revPBE run on MgCu2-type GdAl2 finished: magnetic moment per atom = 2.47 Bohr magnetons per atom; vs experiment: saturation moment per atom 2.37 μB (MgCu2 type, single crystal, 4.2 K, induction magnetometry)
B3LYP run on Cs2KMnF6 in Fm-3m finished: magnetic moment per atom = 0.40 Bohr magnetons per atom
vdW-DF3-opt2 run on Fe2CoGa in F-43m finished: magnetic moment per atom = 1.26 Bohr magnetons per atom; vs experiment: Fe2CoGa (L2_1, Fm-3m): saturation moment per atom 1.27 μB
RPBE run on LaFe4Sb12 in Im-3 finished: magnetic moment per atom = 0.06 Bohr magnetons per atom